Calculated properties

When Mg₄InSn (space group P4/mmm) is calculated with PET-MAD-S 1.6 (machine-learned potential), the G_Hill is 28.01 GPa, the modulus of elasticity (Hill average) is 68.28 GPa, the elastic stiffness constant C11 is 77.98 GPa, the elastic stiffness constant C12 is 18.30 GPa, the elastic stiffness constant C13 is 25.75 GPa and the elastic stiffness constant C33 is 68.85 GPa.